Calculated properties

Task: estimate the B3LYP-D4/C-PCM with no outer waters result for the aqueous species Sb(C2H4NO2)(OH)5⁻ (octahedral, singlet, ligand bound by 1 amine N; ligand, in any protonation state: glycinate).
Answer: length of the bond between Sb and the amine N of the ligand 2.243 angstrom, min. bond length (Sb-OH) 1.986 angstrom and maximum Sb–OH bond distance 2.017 angstrom